First-principles data

r²SCAN predicts that tetragonal GeS (germanium monosulfide) [P42/mnm, #136] has a germanium electric field gradient (V_zz) of -3.74 ×10²¹ V/m², a η of the EFG at Ge of 0.95, a Ge quadrupolar coupling constant C_Q (absolute value) of 17.7 MHz, a max. NQR freq. (Ge) of 2.72 MHz, a sulfur electric field gradient (V_zz) of 0.91 ×10²¹ V/m² and a η of the EFG at S of 0.79. r2SCAN+rVV10 predicts that hexagonal AuAgBa2As2 [P-6m2, #187] has a R(450 nm) of 41 %, a R(550 nm) of 47 %, a R(633 nm) of 42 % and a R(650 nm) of 41 %.